DFT results

[DFT-HSE06] monoclinic HfO₂, C–N defect pair (C_O–N_O), charge +2, spin 1/2, on the O site with 3 Hf at a mean 2.08 Å and the O site with 3 Hf at a mean 2.08 Å, about C1 symmetry, nucleus: O with 4 Hf at 2.11 to 2.32 Å, 3.52 Å from the atom with the most spin: ¹⁷O A_iso = -6.21 MHz, ¹⁷O dipolar hyperfine coupling T (A∥ = a_iso + 2T) = -1.67 MHz, e²qQ/h for ¹⁷O = -0.60 MHz, quadrupolar asymmetry parameter η_Q = 0.48, Voronoi spin population of the atom = 0.011 electrons, s-projected spin magnetization within the atom's PAW sphere = 0.001 electrons
[DFT-HSE06] hexagonal La2O3 (P-3m1), interstitial O, charge -1, spin 1/2, about C2h symmetry, nucleus: O with 6 O at 2.45 to 2.63 Å and 6 La at 2.65 to 2.69 Å, part of the defect and with the most spin (remark: this charge is never the stable one): ¹⁷O A_iso = -40.0 MHz, ¹⁷O dipolar hyperfine coupling T (A∥ = a_iso + 2T) = -116 MHz, e²qQ/h for ¹⁷O = -14.1 MHz, quadrupolar asymmetry parameter η_Q = 0.12, Voronoi spin population of the atom = 0.769 electrons, s-projected spin magnetization within the atom's PAW sphere = 0.011 electrons
[DFT-HSE06] α-quartz SiO₂, As–F defect pair (As_Si–F_O), charge -1, spin 1/2, about C1 symmetry, nucleus: O with 1 Si at 1.60 Å and 1 As at 1.83 Å, 1.83 Å from the atom with the most spin (remark: this charge is never the stable one): ¹⁷O A_iso = -3.34 MHz, ¹⁷O dipolar hyperfine coupling T (A∥ = a_iso + 2T) = -7.06 MHz, e²qQ/h for ¹⁷O = -6.56 MHz, quadrupolar asymmetry parameter η_Q = 0.56, Voronoi spin population of the atom = 0.045 electrons, s-projected spin magnetization within the atom's PAW sphere = 0.001 electrons
[r2SCAN on HSE06 geometries] anatase TiO₂ (#141), Sn substitutional on Ti (Sn_Ti), charge +1, spin 1/2, about C2v symmetry, nucleus: O with 2 Ti at 2.13 Å and 1 Sn at 2.19 Å, with the most spin (remark: in a test radical the isotropic part was over 25% off the all-electron value): ¹⁷O A_iso = -94.1 MHz, ¹⁷O dipolar hyperfine coupling T (A∥ = a_iso + 2T) = -118 MHz
[r2SCAN on HSE06 geometries] cassiterite (SnO₂), Fe substitutional on Sn (Fe_Sn), charge +1, spin 3/2, about D2h symmetry, nucleus: O with 1 Fe at 1.90 Å and 2 Sn at 2.12 to 2.15 Å, 1.9 Å from the atom with the most spin, mean of 4 alike (remark: the ground state is unsure; in a test radical the isotropic part was over 25% off the all-electron value): ¹⁷O A_iso = -5.61 MHz, ¹⁷O dipolar hyperfine coupling T (A∥ = a_iso + 2T) = 4.96 MHz
[PBEsol on HSE06 geometries] sapphire (Al₂O₃), As substitutional on Al (As_Al), charge -1, spin 1/2, about C3 symmetry, nucleus: O with 4 Al at 1.87 to 1.99 Å, 2.9 Å from the atom with the most spin, mean of 3 alike: ¹⁷O A_iso = -22.6 MHz, ¹⁷O dipolar hyperfine coupling T (A∥ = a_iso + 2T) = -3.65 MHz, e²qQ/h for ¹⁷O = 2.12 MHz, Voronoi spin population of the atom = 0.037 electrons
[DFT-HSE06] monoclinic ZrO2 (P21/c), interstitial O next to interstitial O, charge +1, spin 1/2, about C1 symmetry, nucleus: O with 1 O at 1.36 Å and 3 Zr at 2.20 to 2.39 Å, 1.36 Å from the atom with the most spin: ¹⁷O A_iso = -19.4 MHz, ¹⁷O dipolar hyperfine coupling T (A∥ = a_iso + 2T) = -32.6 MHz, e²qQ/h for ¹⁷O = -15.5 MHz, quadrupolar asymmetry parameter η_Q = 0.28, Voronoi spin population of the atom = 0.162 electrons, s-projected spin magnetization within the atom's PAW sphere = 0.003 electrons
[DD-PBE0 on HSE06 geometries] β-Ga₂O₃, F–vacancy defect pair (F_O–v_Ga), charge +1, spin 3/2, on the Ga site with 4 O at a mean 1.84 Å and the O site with 3 Ga at a mean 1.91 Å, about Cs symmetry, nucleus: O with 3 Ga at 2.01 to 2.06 Å, 3.03 Å from the atom with the most spin (remark: the ground state is unsure): ¹⁷O A_iso = -17.1 MHz, ¹⁷O dipolar hyperfine coupling T (A∥ = a_iso + 2T) = -43.5 MHz, e²qQ/h for ¹⁷O = -14.3 MHz, Voronoi spin population of the atom = 0.871 electrons
[r2SCAN on HSE06 geometries] 4H-SiC, B–O defect pair (B_C–Oᵢ), 4H polytype, charge +2, spin 1/2, on the quasi-cubic site of C, about Cs symmetry, nucleus: O with 1 B at 1.32 Å and 2 Si at 1.80 to 1.83 Å, part of the defect, 1.32 Å from the atom with the most spin (remark: in a test radical the isotropic part was over 25% off the all-electron value): ¹⁷O A_iso = -20.7 MHz, ¹⁷O dipolar hyperfine coupling T (A∥ = a_iso + 2T) = -20.5 MHz
[r2SCAN on HSE06 geometries] sinoite (Si₂N₂O), Al substitutional on Si (Al_Si), charge 0, spin 1/2, about C1 symmetry, nucleus: O with 2 Si at 1.61 to 1.64 Å, 2.72 Å from the atom with the most spin (remark: in a test radical the isotropic part was over 25% off the all-electron value): ¹⁷O A_iso = -4.46 MHz, ¹⁷O dipolar hyperfine coupling T (A∥ = a_iso + 2T) = -5.63 MHz
[PBEsol on HSE06 geometries] HfSiO4 (I41/amd), vacancy of Si, charge -2, spin 1, about C2 symmetry, nucleus: O with 2 Hf at 2.05 to 2.13 Å and 1 O at 2.22 Å, with the most spin, mean of 2 alike (remark: this charge is never the stable one): ¹⁷O A_iso = -23.0 MHz, ¹⁷O dipolar hyperfine coupling T (A∥ = a_iso + 2T) = -54.7 MHz, e²qQ/h for ¹⁷O = -11.7 MHz, Voronoi spin population of the atom = 0.745 electrons
[DFT-HSE06] InGaZnO4 (P2/m), vacancy of Zn, Ga and Zn ordered in rows, charge +1, spin 1/2, about C1 symmetry, nucleus: O with 2 Ga at 1.82 to 1.99 Å and 1 Zn at 1.92 Å, 2.93 Å from the atom with the most spin (remark: the state is in doubt): ¹⁷O A_iso = -3.01 MHz, ¹⁷O dipolar hyperfine coupling T (A∥ = a_iso + 2T) = -2.35 MHz, e²qQ/h for ¹⁷O = 3.79 MHz, quadrupolar asymmetry parameter η_Q = 0.78, Voronoi spin population of the atom = 0.012 electrons, p-projected spin magnetization within the atom's PAW sphere = 0.011 electrons
[r2SCAN on HSE06 geometries] cubic MgO (#225), P substitutional on O (P_O), charge 0, spin 1/2, about D3d symmetry, nucleus: O with 6 Mg at 2.09 to 2.18 Å, 3.01 Å from the atom with the most spin, mean of 6 alike (remark: in a test radical the isotropic part was over 25% off the all-electron value): ¹⁷O A_iso = -19.4 MHz, ¹⁷O dipolar hyperfine coupling T (A∥ = a_iso + 2T) = -7.29 MHz
[PBEsol on HSE06 geometries] monoclinic ZrHfO₄ (#7), Ti substitutional on Hf (Ti_Hf), polar orthorhombic phase, Hf and Zr in alternate (001) planes, charge -1, spin 1/2, about C1 symmetry, nucleus: O with 2 Zr at 2.11 to 2.22 Å, 1 Ti at 2.14 Å and 1 Hf at 2.23 Å, 2.14 Å from the atom with the most spin: ¹⁷O A_iso = 2.47 MHz, ¹⁷O dipolar hyperfine coupling T (A∥ = a_iso + 2T) = -1.22 MHz, e²qQ/h for ¹⁷O = -1.45 MHz, Voronoi spin population of the atom = 0.006 electrons